Calculated properties

[r²SCAN+rVV10] hydroxylated monoclinic HfO2(-111) slab carrying 2.3 bridging and 2.3 terminal OH groups per square nanometer, band of the symmetric Hf-O stretch of OH bonded to two Hf (mixed with the bend of OH bonded to two Hf; one mode per cell) at the reacting site after the step OH* + MeSO3H → O3SMe* + H2O, 1.3 nm² per periodic cell (remark: such values missed their lab check in r2SCAN+rVV10; the product may have lower forms; less sure, as it couples to atoms that were held): harm. freq. = 443 cm^-1
[ωB97M-V/SMD//B3LYP-D4] the aqueous cleavage of the Si-Si bond of Si(SiH3)(OH)2-SiH3 (a cluster model of silicon) by HF2⁻, 2 further explicit waters, etchant at 1 mol/L, associative path (remark: this method missed its lab check): gas-phase ΔE_el part of the activation Gibbs energy at 25 °C = -66.2 kJ/mol, contribution of implicit solvation to the free energy of activation at 25 °C = 60.2 kJ/mol, ZPE correction to the activation free energy at 25 °C = 7.5 kJ/mol, ΔH‡_thermal (25 °C, excl. ZPE) = 0.1 kJ/mol, −TΔ‡S (25 °C) = 50.1 kJ/mol
[ωB97M-V/SMD//B3LYP-D4] aqueous cleavage of the Si-O bond of Si(SiH3)3-OH (a cluster model of silicon) by water (helped by H3PO4), 1 M etchant, +3 explicit H2O, direct reaction, no adduct formed (remark: this method missed its lab check): G_rel of the reactant complex (RC) at 25 °C, with the infinitely separated reactants set to zero = 17.1 kJ/mol, free-energy barrier from the separated reactants for forming one Si–O bond and cleaving another Si–O bond with 2 hydrogen transfers at 25 °C = 73.2 kJ/mol, relative free energy of the product complex (PC) at 25 °C, with the sum of the isolated reactants set to zero = 19.1 kJ/mol
[r²SCAN] 4H-carborundum, defect pair of Si on the C site and interstitial N (Si_C–N_i), 4H polytype, +1 charge state, C1 symmetry: mean separation of the defect's nitrogen atom from 3 neighbouring silicon atoms = 1.687 Å, net integrated spin magnetization = 0 μB
[RPBE//r²SCAN+rVV10] adsorbate-free W(110), reaction OH* → O* + H* (ligand's decomposition on a metal; following H2O → OH* + H), in-plane supercell area 1.13 nm² (remark: not checked against measurements): forward activation energy = 0.51 eV, activation energy for the back reaction = 1.72 eV
[LDA] tetragonal (P42/nmc) Hf0.5Zr0.5O2 with Ho on 18.8% of the cation sites and compensating vacancies on 4.69% of the O sites, stress-free, one quasi-random Hf13Zr13Ho6O61 cell (remark: not checked against measurements; the tetragonal cell is distorted, and is tetragonal only on average; nearer to cubic than to tetragonal): average ion-clamped dielectric constant ε_∞ = 5.17
[PBEsol] a 3-atom Zn cluster on bare GaAs(110), unreacted with the surface (remark: the same calculation in r2SCAN+rVV10 missed its lab check; may include a change of the surface itself): heaped or upright form energy, taken relative to the flat-lying form = 0.58 eV
[optB88-vdW//rev-vdW-DF2] the reaction HCOOH* → CHOH* + O* on Ir(211) precovered with 1.6 acac per nm², 1.82 nm² cell, acac: acetylacetonate (remark: the same calculation in rev-vdW-DF2 missed its lab check on clean surfaces' barriers; the layer has a lower arrangement that the search missed; counts from the reactant's rearranged layer; the top may be too high, as its layer is in a higher form than the reactant's; the search may have missed a lower arrangement of the layer): reverse barrier height, E_b,rev, from products at infinite separation on the surface = 1.33 eV